Computed values

crystal	space group	system	observed	method	remark	result
SrTiP2O8	C2/m	-	-	PET-OMat-S (machine-learned potential)	without LO-TO splitting	maximum zone-center phonon frequency (no LO-TO splitting) 1138 cm^-1
titanium(IV) oxide(B)	-	[010] axis strained uniaxially by +1%	unstrained TiO2 (rutile, P42/mnm): static permittivity 100 (ceramic)	GGA-PBEsol	-	static k value 34
Ga<sub>3</sub>AlN<sub>3</sub>P	R3m	(0001) plane strained biaxially by +2%, remaining dimensions unchanged	-	M05	-	computed band-gap energy 1.7 eV
Sn3Si2	R-3m	-	-	GFN1-xTB (tight binding)	-	average volume per atom 29 A^3/atom